DFT results

* Ga-Zn-O in the amorphous phase (Ga:Zn at. ratio 2:1), O atom (bonded to 3 Ga; to 2 Ga and 1 Zn without the defect; 2.02 Å from the defect) at an O vacancy holding one H (charge +1; as H on metal; the missing O was bonded to 2 Ga and 1 Zn; nearest metals Ga at 1.6 Å, Zn at 1.9 Å, Ga at 2.1 Å, Zn at 3.4 Å and Zn at 3.7 Å): r2SCAN (remark: not checked against measurements; a learned potential made the glass; without the cell's charged background, about 0.2 eV higher per unit of positive charge; with the core hole its sign may differ) initial-state O 1s binding-energy shift (relative to its element's mean in the defect-free film) 0.05 eV, initial-state O 1s binding-energy shift (relative to the same atom without the defect) 0.05 eV